According to DFT-PBEsol, Rh₂Co₃CuNi₂ (Fmm2, No. 42) (remark: doubtful: it includes the strain energy of another functional's geometry) has a formation energy of 0.11 eV atom⁻¹. At the DFT (LDA) level, a neutral C interstitial defect in ZrMoN₂ (P-6m2, No. 187) (supercell size: 32 atoms, reference: pure elements) (remark: doubtful: it includes the strain energy of another functional's geometry) shows a defect formation energy of 1.32 eV. According to rev-vdW-DF2, a free-standing 2D crystal of CdPSe₃ (R-3, No. 148) (number of layers: 1) has a cleaving energy of 0.27 J/m2. At the MACE-MPA-0 (machine-learned potential) level, MgScSe2I (I-4m2) shows a formation energy of -1.27 eV atom⁻¹. According to DFT-PBE, the (11-20) facet of ordered Hf₀.₅Ti₀.₅N (P-6m2, No. 187) (4.6 Å slab) has a vacuum work function of 3.68 eV. At the MACE-MPA-0+D3(BJ) (machine-learned potential) level, In3Sb3SeTe5S3 (Cm) shows a polycrystalline shear wave velocity of 1.469 km/s and an elastic Debye temperature θD of 161.6 K. According to DFT-PBE, a free-standing 2D crystal of ordered InSe₀.₅S₀.₅ (remark: doubtful) has an electron affinity (EA) of 4.70 eV. According to optB88-vdW, HfNF (Pmn2₁, No. 31) has a hole effective mass (harmonic mean over directions) of 0.864 m_0. At the DFT (r2SCAN) level, stannic selenide (SnSe₂) (I-42d, No. 122) shows a formation energy of -0.39 eV atom⁻¹. Measurements on SnSe2 (P-3m1) find a formation enthalpy of -124.7 kJ/mol (298 K). At the DFT (LDA) level, the (11-20) facet of ordered Hf₀.₅Ti₀.₅C (R-3m, No. 166) (4.7 Å slab) shows an E_surf of 4.08 J/m2. At the PET-MAD-S 1.6 (machine-learned potential) level, a neutral C interstitial defect in bct elemental tin (I4/mmm, No. 139) (supercell size: 32 atoms, reference: pure elements) shows a defect formation energy of 2.37 eV. At the PET-OMAD-S+D3(BJ) (machine-learned potential) level, a free-standing 2D crystal of HfSSe (C2/m, No. 12) (2L) shows a cleaving energy of 0.71 J/m2.